DFT results

According to PET-OMat-S (machine-learned potential), Pb4TeS3 (Pm-3m) (remark: doubtful: the cell and its end members may not have kept one structure) has a ΔE_mix vs. Fm-3m PbS and Fm-3m PbTe of 65.84 meV atom⁻¹.

According to B3PW91, ordered PbTe0.5S0.5 (P4/mmm) (remark: doubtful: it includes the strain energy of another functional's geometry) has a ΔE_mix vs. Fm-3m PbS and Fm-3m PbTe of 90.97 meV atom⁻¹.